First-principles data

At the HISS level, zinc substituting for aluminum (ZnAl) (13-fold site) in Al2Ir (No. 157) (1 in every 36 substituted) shows a density of states within about 0.4 eV of the Fermi level of 0.194 states/eV per atom.
According to HSE12, ordered W0.875Mo0.125 (No. 229) has a density of states within about 0.4 eV of the Fermi level of 0.292 states/eV per atom.